{"formula": "Ti2Ge3", "sg": "C2/m", "xc": "N12", "remark": "doubtful: it includes the strain energy of another functional's geometry", "ΔEf [eV per atom]": -0.58}
{"formula": "RuTiTaO6", "sg": "P42nm", "case": "-0.5% biaxial strain in the (001) plane", "xc": "r²SCAN", "lattice constant a [Å]": 4.699, "lattice constant c [Å]": 8.956, "density ρ [g/cc]": 7.152, "mean nearest-neighbour (NN) spacing [Å]": 1.968, "smallest first-neighbour distance of tantalum [Å]": 1.967, "first-shell Ta bond distance (max.) [Å]": 2.016}
{"formula": "MoCo2Ni", "sg": "I4/mmm", "xc": "EAM (force field)", "remark": "doubtful: it relaxed to a cell whose proportions differ from the given one's by over 8%; without LO-TO splitting", "highest optical phonon frequency at Γ [1/cm]": 283}
{"formula": "Pb4HgTe5", "sg": "I4/mmm", "xc": "r²SCAN", "lattice constant a [Å]": 4.584, "lattice constant c [Å]": 32.10, "density ρ [g/cc]": 8.211, "mean nearest-neighbour (NN) spacing [Å]": 3.157, "smallest first-neighbour distance of lead [Å]": 3.141, "first-shell Pb bond distance (max.) [Å]": 3.316}